Calculated properties

We ran r2SCAN ΔSCF on r2SCAN+rVV10 geometries on a C atom (bonded to H and 2 C; one of 3 alike) of intact adsorbed pyridine on amorphous HfO2 with 6.7 OH per nm² (coverage 0.84 per nm²) (remark: its lab check passed, but had no case like this; one small patch, and a learned potential made the glass) and found that its core-level C 1s binding energy (from the vacuum level of the adsorbate-free surface, calibrated to one measured line) is 289.97 eV. When a C atom (in C4H4S; bonded to H, C and S, and to Ru of the surface) of reacted thiophene (rearranged) on uncovered (0001) face of ruthenium (0.99 nm⁻² coverage) is calculated with RPBE ΔSCF on r2SCAN+rVV10 geometries (remark: its lab check passed, but had no case like this; other products may be lower), the core-level C 1s binding energy (from the Fermi level, calibrated to one measured line) is 284.21 eV. We ran PBEsol ΔSCF on r2SCAN+rVV10 geometries on a C atom (bonded to 3 H and In; C-In 2.22 Å) of intact adsorbed InMe3 on Mo(110), with half a layer of O in threefold hollows (2×1) (coverage 0.89 per nm²) (remark: its lab check passed, but had no case like this; at best metastable, as a reacted form is lower) and found that its core-level C 1s binding energy (from the Fermi level, calibrated to one measured line) is 282.75 eV. When a C atom (in C12H34N4Zr; bonded to 3 H and N; C-N 1.46 Å; one of 3 alike) of reacted Zr(NEtMe)4 (turned into C12H34N4Zr (with H2 from the slab, on O)) on α-cristobalite SiO2(101) with 4.9 single silanols per nm² (coverage 0.61 per nm²) is calculated with r2SCAN ΔSCF on r2SCAN+rVV10 geometries (remark: its lab check passed, but had no case like this; other products may be lower), the core-level C 1s binding energy (from the vacuum level of the adsorbate-free surface, calibrated to one measured line) is 291.07 eV. When a C atom (in C3H8N; bonded to 2 H, N and C) of the adsorbed product of the step Hf(NEtMe)4 → Hf(NEtMe)3* + NEtMe* on p(2×2) asymmetric-dimer reconstruction of clean Si(100) (0.85 nm⁻² coverage) is calculated with PBEsol ΔSCF on r2SCAN+rVV10 geometries (remark: its lab check passed, but had no case like this; the product may have lower forms), the core-level C 1s binding energy (from the vacuum level of the adsorbate-free surface, calibrated to one measured line) is 290.37 eV. When a C atom (in C2H6N; bonded to 3 H and N; one of 2 alike) of reacted ZrCp(NMe2)3 (split into C9H17N2Zr (on Ir) and C2H6N (on Ir)) on uncovered (111) face of iridium (0.98 nm⁻² coverage) is calculated with PBEsol ΔSCF on r2SCAN+rVV10 geometries (remark: its lab check passed, but had no case like this; other products may be lower), the core-level C 1s binding energy (from the Fermi level, calibrated to one measured line) is 285.04 eV. We ran PBEsol ΔSCF on r2SCAN+rVV10 geometries on a C atom (in C5H7O2; bonded to O and 2 C; one of 2 alike) of reacted acetylacetone (enol) (split into C5H7O2 (on Zr) and H (on O)) on hydroxylated monoclinic ZrO2(-111), with 4.5 bridging OH per nm² (coverage 0.75 per nm²) (remark: its lab check passed, but had no case like this; other products may be lower; less sure, as electrons probably drifted into a level that the hole pulls down) and found that its core-level C 1s binding energy (from the vacuum level of the adsorbate-free surface, calibrated to one measured line) is 291.64 eV. We ran r2SCAN ΔSCF on r2SCAN+rVV10 geometries on a C atom (bonded to 2 F, and to O and Ga of the surface) of intact adsorbed CF2 on amorphous InGaZnO4 with 6.9 OH per nm² (coverage 0.86 per nm²) (remark: its lab check passed, but had no case like this; one small patch, and a learned potential made the glass; the surface is metastable, as it has a lower form; a bond of the surface opens) and found that its core-level C 1s binding energy (from the vacuum level of the adsorbate-free surface, calibrated to one measured line) is 294.23 eV. When a C atom (bonded to 2 H and 2 C; one of 4 alike) of gaseous (1,5-cyclooctadiene)dimethylplatinum (PtMe2(cod)) (isolated molecule) is calculated with HSE06 ΔSCF on r2SCAN+rVV10 geometries (remark: its lab check passed, but lacked some of these elements), the core-level C 1s binding energy (from the vacuum level, calibrated to one measured line) is 290.71 eV and the core-level C 1s binding-energy shift (relative to C bonded to 4 H in gaseous CH4) is -0.14 eV. When a C atom (bonded to H and 2 C; one of 2 alike) of gaseous pyrrole (isolated, in vacuum) is calculated with HSE06 ΔSCF on r2SCAN+rVV10 geometries, the core-level C 1s binding energy (from the vacuum level, calibrated to one measured line) is 289.93 eV and the core-level C 1s binding-energy shift (relative to C bonded to 4 H in gaseous CH4) is -0.91 eV. When a C atom (in CH3Ga; bonded to 3 H and Ga) of reacted GaMe3 (split into CH3Ga (on Ru), CH3 (on Ru) and CH3 (on Al and Ru)) on bare RuAl(110) (coverage 1.00 per nm²) is calculated with r2SCAN ΔSCF on r2SCAN+rVV10 geometries (remark: its lab check passed, but had no case like this; other products may be lower), the core-level C 1s binding energy (from the Fermi level, calibrated to one measured line) is 283.81 eV. We ran r2SCAN ΔSCF on r2SCAN+rVV10 geometries on a C atom (in C2H6N; bonded to 3 H and N; one of 2 alike) of the adsorbed product of the step SiMe3(NMe2) → SiMe3* + NMe2* on bare wurtzite ZnO(10-10) (coverage 0.75 per nm²) (remark: its lab check passed, but had no case like this; the product may have lower forms) and found that its core-level C 1s binding energy (from the vacuum level of the adsorbate-free surface, calibrated to one measured line) is 290.04 eV. When a C atom (bonded to H and 2 C; C-C 1.35 to 1.46 Å; the lower in binding energy of 2 such) of gaseous 1-ethylcyclopentadiene (EtCpH) (isolated, in vacuum) is calculated with r2SCAN ΔSCF on r2SCAN+rVV10 geometries, the core-level C 1s binding energy (from the vacuum level, calibrated to one measured line) is 289.82 eV, the core-level C 1s binding-energy shift (relative to C bonded to 4 H in gaseous CH4) is -1.02 eV, the initial-state part of the C 1s shift (relative to C bonded to 4 H in gaseous CH4) is 0.27 eV and the final-state (screening) part of the C 1s shift (relative to C bonded to 4 H in gaseous CH4) is -1.29 eV. When a C atom (in C2H2; bonded to H and C, and to Al of the surface) of reacted C2H2 (turned into C2H3O (with OH from the slab, on Al)) on a-Al$_2$O$_3$ (7.2 OH/nm²) (0.90 nm⁻² coverage) is calculated with r2SCAN ΔSCF on r2SCAN+rVV10 geometries (remark: one small patch, and a learned potential made the glass; the surface is metastable, as it has a lower form; other products may be lower), the core-level C 1s binding energy (from the vacuum level of the adsorbate-free surface, calibrated to one measured line) is 288.08 eV. When a C atom (in C9H24HfN3; bonded to 3 H and C; one of 3 alike) of the adsorbed product of the step N-H* + Hf(NEtMe)4 → N-Hf(NEtMe)3* + HNEtMe on AlN(10-10), with one NH2 on each top Al and one H on each top N (coverage 1.08 per nm²) is calculated with HSE06 ΔSCF on r2SCAN+rVV10 geometries (remark: its lab check passed, but had no case like this; the product may have lower forms), the core-level C 1s binding energy (from the vacuum level of the adsorbate-free surface, calibrated to one measured line) is 288.59 eV. We ran PBEsol ΔSCF on r2SCAN+rVV10 geometries on a C atom (bonded to 3 H and C; one of 6 alike) of gaseous bis(tert-butyl)tellurium (Te(tBu)2) (isolated, in vacuum) (remark: its lab check passed, but lacked some of these elements) and found that its core-level C 1s binding energy (from the vacuum level, calibrated to one measured line) is 290.34 eV and its core-level C 1s binding-energy shift (relative to C bonded to 4 H in gaseous CH4) is -0.50 eV. When a C atom (in C6H6N; bonded to H and 2 C; one of 2 alike) of the adsorbed product of the step aniline → NHPh* + H* (aniline dissociates at a bond to H) on uncovered (0001) face of cobalt (1.19 nm⁻² coverage) is calculated with RPBE ΔSCF on r2SCAN+rVV10 geometries (remark: its lab check passed, but had no case like this; the product may have lower forms), the core-level C 1s binding energy (from the Fermi level, calibrated to one measured line) is 284.60 eV. We ran RPBE ΔSCF on r2SCAN+rVV10 geometries on a C atom (in C2H6Al; bonded to 3 H and Al, and to W of the surface) of the adsorbed product of the step AlMe3 → AlMe2* + Me* on uncovered (110) face of tungsten (0.88 nm⁻² coverage) (remark: its lab check passed, but had no case like this; the product may have lower forms) and found that its core-level C 1s binding energy (from the Fermi level, calibrated to one measured line) is 283.50 eV. We ran PBEsol ΔSCF on r2SCAN+rVV10 geometries on a C atom (in C3H8Si; bonded to 3 H and Si; one of 2 alike) of reacted SiMe3Cl (split into C3H8Si (on N and Si), H (on N) and Cl (on Si)) on bare β-Si$_3$N$_4$ (0001) surface (0.67 nm⁻² coverage) (remark: its lab check passed, but had no case like this; the surface is metastable, as it has a lower form; other products may be lower) and found that its core-level C 1s binding energy (from the vacuum level of the adsorbate-free surface, calibrated to one measured line) is 289.48 eV. When a C atom (bonded to H, 2 C and Mg; one of 5 alike) of intact adsorbed MgCp2 on clean NiSi(010) surface (indexed in Pnma with b as the shortest axis) (0.89 nm⁻² coverage) is calculated with RPBE ΔSCF on r2SCAN+rVV10 geometries (remark: its lab check passed, but had no case like this; the thin slab distorts; the surface is metastable, as it has a lower form; partly dissociated, with a bond stretched by over 18%; at best metastable, as a reacted form is lower; a charge-transfer final state, so the main line may lie higher), the core-level C 1s binding energy (from the Fermi level, calibrated to one measured line) is 284.35 eV. We ran RPBE ΔSCF on r2SCAN+rVV10 geometries on a C atom (bonded to 3 H and Al; one of 2 alike) of intact adsorbed AlMe2Cl on uncovered (111) face of copper (1.14 nm⁻² coverage) (remark: its lab check passed, but had no case like this) and found that its core-level C 1s binding energy (from the Fermi level, calibrated to one measured line) is 282.88 eV. When a C atom (bonded to 2 H and 2 C; one of 2 alike) of intact adsorbed trimethyl(pyrrolidino)silane on bare TiN(100) (coverage 0.86 per nm²) is calculated with RPBE ΔSCF on r2SCAN+rVV10 geometries (remark: its lab check passed, but had no case like this; the hole is probably overscreened in this small cell), the core-level C 1s binding energy (from the Fermi level, calibrated to one measured line) is 286.41 eV. We ran HSE06 ΔSCF on r2SCAN+rVV10 geometries on a C atom (bonded to 3 C) of gaseous 1-isopropylcyclopentadiene (iPrCpH) (isolated, in vacuum) and found that its core-level C 1s binding energy (from the vacuum level, calibrated to one measured line) is 289.89 eV and its core-level C 1s binding-energy shift (relative to C bonded to 4 H in gaseous CH4) is -0.95 eV. We ran RPBE ΔSCF on r2SCAN+rVV10 geometries on a C atom (bonded to H and 2 C; C-C 1.39 Å; the higher in binding energy of 2 such; one of 2 alike) of gaseous aniline (isolated molecule) and found that its core-level C 1s binding energy (from the vacuum level, calibrated to one measured line) is 289.96 eV and its core-level C 1s binding-energy shift (relative to C bonded to 4 H in gaseous CH4) is -0.88 eV. We ran r2SCAN ΔSCF on r2SCAN+rVV10 geometries on a C atom (bonded to 3 F and C; one of 4 alike) of gaseous bis(hexafluoroacetylacetonato)palladium (Pd(hfac)2) (isolated, in vacuum) (remark: its lab check passed, but lacked some of these elements) and found that its core-level C 1s binding energy (from the vacuum level, calibrated to one measured line) is 298.63 eV, its core-level C 1s binding-energy shift (relative to C bonded to 4 H in gaseous CH4) is 7.79 eV, its initial-state part of the C 1s shift (relative to C bonded to 4 H in gaseous CH4) is 8.37 eV and its final-state (screening) part of the C 1s shift (relative to C bonded to 4 H in gaseous CH4) is -0.58 eV.